Simulation summary

formula & symmetry & system & theory & remark & result \\
\hline
3C-silicon carbide & - & O_C-H_i pair, most favourable atomic arrangement for each defect charge & hybrid DFT (HSE06) & the pair may not be bound; not checked against measurements & hydrostatic strain-induced shift in formation energy for charge state q = +3 at ΔV/V = -1.5%, with E_F at the valence band maximum 25 meV; hydrostatic strain-induced shift in formation energy for charge state q = +3 at ΔV/V = +1.5%, with E_F at the valence band maximum -28 meV; formation energy relative to the unstrained crystal at -2% biaxial strain in the (001) plane, most stable orientation, defect charge +3, Fermi energy at the valence band edge 253 meV; formation energy relative to the unstrained crystal at +2% biaxial strain in the (001) plane, most stable orientation, defect charge +3, Fermi energy at the valence band edge 328 meV; change in defect formation energy at -1% strain under uniaxial stress along [110] for charge state +3, most favorable orientation, Fermi level at the VBM 188 meV; change in defect formation energy at +1% strain under uniaxial stress along [110] for charge state +3, most favorable orientation, Fermi level at the VBM 67 meV \\
diamond cubic silicon & Fd-3m, No. 227 & V_Si-H_i pair, most favourable atomic arrangement for each defect charge & hybrid DFT (HSE06) & the spin is unsure & hydrostatic strain-induced shift in formation energy for charge state q = -1 at ΔV/V = -1.5%, with E_F at the valence band maximum -84 meV; hydrostatic strain-induced shift in formation energy for charge state q = -1 at ΔV/V = +1.5%, with E_F at the valence band maximum 60 meV; formation energy relative to the unstrained crystal at +2% biaxial strain in the (001) plane, most stable orientation, defect charge -1, Fermi energy at the valence band edge -131 meV; change in defect formation energy at -1% strain under uniaxial stress along [110] for charge state -1, most favorable orientation, Fermi level at the VBM -141 meV; change in defect formation energy at +1% strain under uniaxial stress along [110] for charge state -1, most favorable orientation, Fermi level at the VBM -47 meV \\